transition-state theory on RPBE with r2SCAN+rVV10's prefactor gives an isolated Ir adatom at an Zn-alloyed B-type step edge on Ir(111) (Zn in alternate edge sites) (remark: the same calculation in r2SCAN+rVV10 missed its lab check on barriers; the adatom is metastable, as it's lower once it enters or rearranges the surface; the added element's arrangement is assumed) a step-edge diffusion hop rate per path along the lower side of the step at 25 °C of 80 s⁻¹, a step-edge diffusion hop rate per path along the lower side of the step at 100 °C of 9500 s⁻¹, a step-edge diffusion hop rate per path along the lower side of the step at 250 °C of 2.2e+06 s⁻¹ and a step-edge diffusion hop rate per path along the lower side of the step at 400 °C of 4.5e+07 s⁻¹.

transition-state theory on PBEsol gives an isolated Ru adatom at the B-type step of Ru(0001), triangular microfacet, with every third step-edge site occupied by Co (remark: the same calculation in r2SCAN+rVV10 missed its lab check on barriers; functionals disagree on its spin; the added element's arrangement is assumed) a step-edge diffusion hop rate per path along the lower side of the step at 25 °C of 12 s⁻¹, a step-edge diffusion hop rate per path along the lower side of the step at 100 °C of 2000 s⁻¹, a step-edge diffusion hop rate per path along the lower side of the step at 250 °C of 670000 s⁻¹ and a step-edge diffusion hop rate per path along the lower side of the step at 400 °C of 1.7e+07 s⁻¹.

transition-state theory on PBEsol predicts that a single Rh adatom at an A step (with a square microfacet), with W in every second site of its edge, of Rh(111) (remark: the same calculation in r2SCAN+rVV10 missed its lab check on barriers; the added element's arrangement is assumed) has a step-edge diffusion hop rate per path along the lower side of the step at 25 °C of 9.6e-08 s⁻¹, a step-edge diffusion hop rate per path along the lower side of the step at 100 °C of 0.00085 s⁻¹, a step-edge diffusion hop rate per path along the lower side of the step at 250 °C of 27 s⁻¹ and a step-edge diffusion hop rate per path along the lower side of the step at 400 °C of 8400 s⁻¹.

transition-state theory on PBEsol with r2SCAN+rVV10's prefactor gives a single Ru adatom at an A step (with a square microfacet) of Cu(111) (remark: the same calculation in r2SCAN+rVV10 missed its lab check on barriers; the adatom is metastable, as it's lower once it enters or rearranges the surface) a step-edge diffusion hop rate per path along the lower side of the step at 25 °C of 36000 s⁻¹, a step-edge diffusion hop rate per path along the lower side of the step at 100 °C of 1.4e+06 s⁻¹, a step-edge diffusion hop rate per path along the lower side of the step at 250 °C of 9.6e+07 s⁻¹ and a step-edge diffusion hop rate per path along the lower side of the step at 400 °C of 9.9e+08 s⁻¹.

transition-state theory on r2SCAN+rVV10 predicts that a Ru monomer at a close-packed step on Mo(110) (remark: this method missed its lab check on barriers; the slab's magnetism may be an artefact) has a step-edge diffusion hop rate per path along the lower side of the step at 25 °C of 86 s⁻¹, a step-edge diffusion hop rate per path along the lower side of the step at 100 °C of 11000 s⁻¹, a step-edge diffusion hop rate per path along the lower side of the step at 250 °C of 2.7e+06 s⁻¹ and a step-edge diffusion hop rate per path along the lower side of the step at 400 °C of 5.8e+07 s⁻¹.